Simulation summary

loss of a C atom from CH3C(C)C* to the Ru(0001) surface, leaving CH3CC* + C*
functional: RPBE//rev-vdW-DF2
forward barrier Ea,fwd, referenced to the adsorbed reactant: 0.84 eV

decomposition of surface-bound BF2 to surface-bound BF and F on Mo(321) with 23.4 coadsorbed B atoms per nm², 1.11 nm² of surface per periodic cell
functional: r²SCAN+rVV10//rev-vdW-DF2
remark: the same calculation in rev-vdW-DF2 missed its lab check on clean surfaces' barriers; the layer has a lower arrangement that the search missed; the barrier may be too high, as the path starts above the reactants' lowest state; the surface itself rearranges; the layer rearranges into a lower form than its reference
forward barrier Ea,fwd, referenced to the adsorbed reactant: 1.14 eV
transition-state destabilisation relative to the clean surface, both energies referenced to the gas (positive = less stable): 1.00 eV